crystal	symmetry	case	method	bulk modulus K [GPa]
ordered Na₀.₅Li₀.₅Au₂	F4̄3m	-	r2SCAN meta-GGA	87
Th₂AcH₆	I4/mmm	-	r²SCAN+rVV10	83
CrHg₃O₆	P1̄	-	r²SCAN+rVV10	54
NbNaB₃H	Cmcm	-	r2SCAN meta-GGA	56
La3RhAu4Zn	Amm2	no spin	r2SCAN meta-GGA	78
LiPN₂	I4̄2d	-	r2SCAN meta-GGA	145
Rb2C2O4	Pbam	-	r²SCAN+rVV10	37
Ni₂TiMgSi₂	P2₁/m	-	r2SCAN meta-GGA	149